Calculated properties

(001)-oriented intermetallic Ir6CoGa5 surface in Immm, d_slab = 6.4 Å
functional: PBEsol
surface formation energy: 1.61 J/m^2

HgSn3SbAs in P21/m, (010) surface, 8.2 Å film
functional: HSE06
remark: doubtful: it includes the strain energy of another functional's geometry
surface formation energy: 0.31 J/m^2

(100)-oriented intermetallic TiMo surface in Pmmn, d_slab = 11.1 Å
functional: r2SCAN
surface formation energy: 2.41 J/m^2

(10-10)-oriented Na3Ba3As2Bi surface in P-62m, d_slab = 21.2 Å
functional: HSE06
surface formation energy: 0.52 J/m^2

ScZr4In in Cmmm, (010) surface, 14.1 Å film
functional: LDA
remark: doubtful: it includes the strain energy of another functional's geometry
surface formation energy: 2.14 J/m^2

(110)-oriented ZrGeO4 surface in I41/amd, d_slab = 9.5 Å
functional: HSE06
surface formation energy: 1.13 J/m^2

(100)-oriented Ba2CdB2O6 surface in C2/m, d_slab = 12.7 Å
functional: mBEEF
remark: doubtful: it includes the strain energy of another functional's geometry
surface formation energy: 0.69 J/m^2

(001)-oriented intermetallic SrMg2Ag surface in Cmcm, d_slab = 4.2 Å
functional: HSE06
remark: doubtful: it includes the strain energy of another functional's geometry
surface formation energy: 0.71 J/m^2

(10-10)-oriented intermetallic Sr2Au3Ga6 surface in P-62m, d_slab = 6.8 Å
functional: AM05
remark: doubtful: it includes the strain energy of another functional's geometry
surface formation energy: 1.00 J/m^2

NaMgSb in P4/nmm, (101) surface, 11.8 Å film
functional: PBEsol+D3(BJ)
remark: doubtful: it includes the strain energy of another functional's geometry
surface formation energy: 0.91 J/m^2

(10-10)-oriented Hf6GeAs2 surface in P-62m, d_slab = 18.7 Å
functional: PET-OMat-S (machine-learned potential)
surface formation energy: 1.45 J/m^2

(100)-oriented AcZnPO surface in P4/nmm, d_slab = 14.3 Å
functional: mBEEF
remark: doubtful: it includes the strain energy of another functional's geometry
surface formation energy: 0.81 J/m^2

(11-20)-oriented intermetallic Ni2CuAl2 surface in R3m, d_slab = 6.7 Å
functional: PET-OMat-S (machine-learned potential)
surface formation energy: 1.54 J/m^2

(100)-oriented In3Al2P4As surface in Imm2, d_slab = 8.1 Å
functional: PET-MAD-S 1.6 (machine-learned potential)
surface formation energy: 0.78 J/m^2

(001)-oriented YGeBi surface in Cmcm, d_slab = 10.4 Å
functional: vdW-DF-cx
remark: doubtful: it includes the strain energy of another functional's geometry
surface formation energy: 0.88 J/m^2

SrPtAs (strontium platinum arsenide) in P-6m2, (11-20) surface, d_slab = 6.4 Å
functional: MACE-MPA-0 (machine-learned potential)
surface formation energy: 0.90 J/m^2